r2SCAN run on BaPdP (space group I41md), (100) surface, 8.7 Å film finished: mean distance to the nearest neighbour = 2.657 Å, distance between the film's outermost nuclei = 7.161 Å, shortest distance between two atoms = 2.294 Å
HSE06+D3(BJ) run on Na2H6PtO6 (space group P-3), Sr_Na, 16.7% Sr finished: computed widest gap near the Fermi level = 3.377 eV, computed gap between filled and empty levels = 0.000 eV, net spin moment of the cell = 1 μB, largest spin moment on one atom = 0.214 μB
HSE03 run on PuNiC2 (space group Amm2), (010) surface, 6.8 Å film finished: work function = 3.88 eV
r2SCAN run on Bi3ScS6 (space group P2_1/m), neutral v_Sc, 40-atom cell finished: mean outward shift of the defect site's first shell of neighbours = 0.193 Å, largest shift of a host atom = 0.538 Å
r2SCAN+D3(BJ)-ATM run on GaZr3N (space group Cmcm), (110) facet, 6.4 Å film (remark: doubtful: it includes the strain energy of another functional's geometry) finished: surface energy = 2.33 J/m2
r2SCAN run on NbTl2CsTeSe3 (space group Cm) finished: formation energy = -0.87 eV/atom
optB88-vdW run on SnGeSi2Se8 (space group C2), neutral v_Sn, 48-atom cell finished: net spin moment of the cell = 2 μB, largest spin moment on one atom = 0.374 μB
MS0 run on HfTaS2Se2 (space group C2/m), sheet, 4 layers finished: density of states within about 0.2 eV of the Fermi level = 0.382 states/eV per atom
PBEsol run on Hf2Zr7 (space group P-62m) finished: volume = 22.2 Å³/atom
SG4 run on MoW4Ta2 (space group R-3m), neutral v_W (next to 3 Mo, 4 Ta and 7 W), 28-atom cell, from the pure elements (remark: doubtful: it includes the strain energy of another functional's geometry) finished: formation energy = 4.23 eV
HSE06 run on ZrO2 (space group P42/nmc), Pt substituting for Zr, 1 in 16 finished: substitution energy = 10.34 eV
r2SCAN run on Au2MnMg (space group P4/mmm), (110) facet, 9.1 Å film finished: surface energy = 1.00 J/m2
r2SCAN run on VC (space group P-6m2) finished: lattice constant a = 2.838 Å, lattice constant c = 2.664 Å, density = 5.625 g/cm³, mean distance to the nearest neighbour = 2.112 Å, mean distance from V to its 6 nearest neighbours = 2.112 Å; vs measured: VC (face-centred cubic, Fm-3m): density = 5.77 g/cm³
PBEsol run on Al4Co6Rh5Ag (space group Cm) finished: volume = 12.6 Å³/atom
rMS-RPBEl run on NbHf2CN2 (space group I4mm), (110) facet, 4.5 Å film (remark: doubtful: it includes the strain energy of another functional's geometry) finished: surface energy = 1.46 J/m2
r2SCAN run on AuKBr6 (space group P-1), Cs_K, 1 in 4 finished: lattice constant a = 5.277 Å, lattice constant b = 7.296 Å, lattice constant c = 7.831 Å, mean distance from the doped site to its 10 nearest neighbours = 3.753 Å, change in volume per atom = 2.302 %
SevenNet-l3i5 (machine-learned potential) run on CsHPtF6 (space group C2), neutral F interstitial, 36-atom cell, from the pure elements finished: formation energy = -1.34 eV
PET-OMat-S (machine-learned potential) run on MgLa2Rh4Si3 (space group P-4m2), neutral La interstitial, 30-atom cell, from the pure elements finished: formation energy = 3.49 eV
r2SCAN run on PtSi3As2 (space group P1) finished: computed widest gap near the Fermi level = 0.507 eV, computed gap between filled and empty levels = 0.507 eV
r2SCAN run on WTi5Ge2Si2 (space group Cmmm), (100) facet, 5.3 Å film finished: density of states within about 0.2 eV of the Fermi level = 0.912 states/eV per atom
PBEsol run on Hg3Pb3SeTe4S (space group Cm) (remark: doubtful) finished: mean electron effective mass = 0.35 m_e
MS0 run on AgScCs2F6 (space group Fm-3m), neutral Ag_i, 40-atom cell, from the pure elements (remark: doubtful: it includes the strain energy of another functional's geometry) finished: formation energy = 4.75 eV
r2SCAN run on Cu2CoBr4 (space group I-42m), (101) surface, 4.9 Å film finished: largest spin moment on one atom = 2.482 μB
PBEsol run on BaLi2CsBr5 (space group P4/mmm), Se_Br (6-fold site), 1 in 20 finished: net spin moment of the cell = 1 μB, largest spin moment on one atom = 0.534 μB
PBEsol run on Sr2CuO3 (space group Immm), Rh substituting for Sr, 1 in 10 (remark: doubtful: the cells may differ in a second way, such as a distortion that only some of them made, so their differences needn't come from the stated change) finished: substitution energy = 6.11 eV
PBE0-1/3 run on GaInScN3 (space group Cc), Cd_Sc, 1 in 6 (remark: doubtful) finished: computed widest gap near the Fermi level = 2.311 eV
r2SCAN+rVV10 run on MnTe2 (manganese ditelluride) (space group P-3m1), Ga_Mn, 1 in 9 finished: substitution energy = 1.13 eV
HSE06 run on CuAu3Ba2As4 (space group C222), Sb_As (site 3 of 3), 1 in 12 finished: substitution energy = -0.09 eV
PET-OMat-S (machine-learned potential) run on VCuK2S4 (space group Fddd), P_S, 1 in 16 finished: substitution energy = 2.09 eV
r2SCAN+SOC run on Cu4BaP2 (space group R-3m) finished: formation energy = -0.45 eV/atom
HSE06 run on Zn2MgS2Se (space group Imm2), Al_Mg, 1 in 9 finished: computed widest gap near the Fermi level = 2.971 eV, computed gap between filled and empty levels = 0.000 eV
evGW0@PBEsol run on SiO2 (space group C2/m) finished: computed widest gap near the Fermi level = 9.224 eV, computed gap between filled and empty levels = 9.224 eV; vs measured: SiO2 (quartz, P3121): band gap = 9.0 eV (approximate)